{"compound": "Hf8O15", "space_group": "#1", "method": "r2SCAN", "computed Kane parameter E_p for the transition across the lowest direct bandgap [eV]": 0.04}
{"compound": "SiF2", "space_group": "Cmcm", "method": "r2SCAN", "computed Kane parameter E_p for the transition across the lowest direct bandgap [eV]": 3.33}